Simulation summary

trigonal NiPt₂PdGe₂ (P3m1), at 3 GPa by LAK => near-Fermi-level density of states (DOS, window half-width ≈ 0.2 eV) 0.354 states/eV per atom
Ti3W5 (Im-3m) by MACE-MPA-0 (machine-learned potential) => cell volume per atom 16.0 Å³/atom
orthorhombic Bi₂Ru (Pnnm) by vdW-DF3-opt1 => near-Fermi-level density of states (DOS, window half-width ≈ 0.2 eV) 0.257 states/eV per atom, ΔE relative to C2/m -12.65 meV/atom
cubic Al₂AgNi (Fm3̄m) by r2SCAN => near-Fermi-level density of states (DOS, window half-width ≈ 0.2 eV) 0.220 states/eV per atom, avg. Fermi velocity v_F 11.26 10⁵ m/s